a free-standing (001) film of 6 cation layers cut from polar orthorhombic (Pca21) ZrO2 (polar axis c, 1×2 cell, with 1 × (F⁻ added on the positive face and O replaced by F on the negative face) per 53 Å² cell) was studied in r2SCAN+rVV10 (remark: not checked against measurements; includes the effect of the field from its faces' net charge), where its excess stress per face along the cell's 5.06 Å edge (positive if tensile) equals -1.33 N/m, its excess stress per face perpendicular to the cell's 5.06 Å edge (positive if tensile) equals 2.70 N/m and its magnitude of the shear excess stress per face along the cell's 5.06 Å edge equals 1.00 N/m.